Calculated properties

Task: estimate the r2SCAN result for Am2 F8 Rb1 [C2/m].
Answer: volume 15.6 Å³/atom

Q: What does r²SCAN+U+rVV10 give for Tl2BaMnBr6 [P21/c]?
A: The band centre from the valence band top (filled shells, Mn 3d) is -3.10 eV, the electrons per atom (filled shells, Br 4p) is 5.6 and the band centre from the valence band top (filled shells, Br 4p) is -1.58 eV.